{"compound": "ordered CuGa₀.₂₅Al₀.₇₅", "space_group": "P4/mmm", "method": "r2SCAN meta-GGA", "formation energy per atom [eV atom⁻¹]": -0.12}
{"compound": "Lu4SiGe3O14", "space_group": "R-3m", "method": "r²SCAN+D3(BJ)", "formation energy per atom [eV atom⁻¹]": -3.03}
{"compound": "ZnScSe2", "space_group": "R-3m", "method": "PET-OMat-S (machine-learned potential)", "formation energy per atom [eV atom⁻¹]": -1.00}
{"compound": "CdZnSi2Sb3P", "space_group": "P1", "method": "r²SCAN+SOC", "formation energy per atom [eV atom⁻¹]": -0.05}
{"compound": "MgAg2SbS4", "space_group": "I-42m", "method": "HSE06 hybrid DFT", "formation energy per atom [eV atom⁻¹]": -0.44}
{"compound": "Ti₂Al", "space_group": "I4/mcm", "method": "HSE06 hybrid DFT", "formation energy per atom [eV atom⁻¹]": -0.18}
{"compound": "Cu₂ZnGeSe₂S₂", "space_group": "C2", "method": "HSE06 hybrid DFT", "formation energy per atom [eV atom⁻¹]": -0.53}
{"compound": "AgAuIn2S4", "space_group": "I-4", "method": "DFT-LDA", "formation energy per atom [eV atom⁻¹]": -0.46}
{"compound": "CsGaF₄", "space_group": "P4/mmm", "method": "HSE06 hybrid DFT", "formation energy per atom [eV atom⁻¹]": -2.89}
{"compound": "Bi3Sb2Te", "space_group": "P-3m1", "method": "SCAN", "formation energy per atom [eV atom⁻¹]": 0.01}
{"compound": "ordered AlAs₀.₂₅Sb₀.₇₅", "space_group": "Pmm2", "method": "HSE06 hybrid DFT", "formation energy per atom [eV atom⁻¹]": -0.35}
{"compound": "Sn₄Ge₃PbSi₂", "space_group": "R3m", "method": "MS2", "remark": "doubtful: it includes the strain energy of another functional's geometry", "formation energy per atom [eV atom⁻¹]": 0.21}
{"compound": "MgCdHg₃Se₅", "space_group": "R3m", "method": "WC", "remark": "doubtful: it includes the strain energy of another functional's geometry", "formation energy per atom [eV atom⁻¹]": -0.49}
{"compound": "Cu₂Al₂SeS₃", "space_group": "C2", "method": "HSE06 hybrid DFT", "formation energy per atom [eV atom⁻¹]": -0.94}
{"compound": "VMo", "space_group": "Pm3̄m", "method": "BEEF-vdW", "formation energy per atom [eV atom⁻¹]": -0.12}
{"compound": "In5As3Sb2", "space_group": "R3m", "method": "DFT-LDA", "remark": "doubtful: it includes the strain energy of another functional's geometry", "formation energy per atom [eV atom⁻¹]": -0.14}
{"compound": "KAlSe₂", "space_group": "I4̄2d", "method": "DFT-LDA", "formation energy per atom [eV atom⁻¹]": -1.13}
{"compound": "Ga₅NAs₄", "space_group": "Imm2", "method": "optB86b-vdW", "remark": "doubtful: it includes the strain energy of another functional's geometry", "formation energy per atom [eV atom⁻¹]": -0.25}
{"compound": "Ru3As2", "space_group": "P-3m1", "method": "rMS-RPBEl", "formation energy per atom [eV atom⁻¹]": -0.11}
{"compound": "Cs₃RbLi₂P₂", "space_group": "Pm", "method": "r2SCAN meta-GGA", "formation energy per atom [eV atom⁻¹]": -0.48}
{"compound": "FeAu₅", "space_group": "Cmmm", "method": "r²SCAN+rVV10", "formation energy per atom [eV atom⁻¹]": 0.07}
{"compound": "MgCuSi", "space_group": "P4/nmm", "method": "OFR2", "formation energy per atom [eV atom⁻¹]": -0.15}
{"compound": "ZrRuAg₂", "space_group": "P4/mmm", "method": "HSE06 hybrid DFT", "remark": "doubtful: it includes the strain energy of another functional's geometry", "formation energy per atom [eV atom⁻¹]": -0.14}
{"compound": "W₂PtPd₃", "space_group": "Pmm2", "method": "HSE06 hybrid DFT", "formation energy per atom [eV atom⁻¹]": -0.19}
{"compound": "SnSiC", "space_group": "Imm2", "method": "vdW-DF-cx", "formation energy per atom [eV atom⁻¹]": 0.57}
{"compound": "stannite BeCu₂SnSe₄", "space_group": "I4̄2m", "method": "PET-OMAD-S (machine-learned potential)", "formation energy per atom [eV atom⁻¹]": -0.38}
{"compound": "TiCoAl", "space_group": "I4mm", "method": "DFT-LDA", "formation energy per atom [eV atom⁻¹]": -0.48}
{"compound": "Ba₂LaNbO₆", "space_group": "C2/m", "method": "DFT (PBEsol)", "formation energy per atom [eV atom⁻¹]": -3.10}
{"compound": "Cd₂OSe", "space_group": "Pnma", "method": "r²SCAN+rVV10", "formation energy per atom [eV atom⁻¹]": -0.90}
{"compound": "Mo₃Co₂Ni", "space_group": "P6̄m2", "method": "HSE06 hybrid DFT", "remark": "doubtful", "formation energy per atom [eV atom⁻¹]": 0.33}
{"compound": "RuIr₂Ag", "space_group": "P3m1", "method": "DFT-LDA", "remark": "doubtful: it includes the strain energy of another functional's geometry", "formation energy per atom [eV atom⁻¹]": 0.24}
{"compound": "CuAuAl₂O₄", "space_group": "P6̄m2", "system": "periodic 1/1 multilayer", "method": "DFT (PBEsol)", "formation energy per atom [eV atom⁻¹]": -2.07}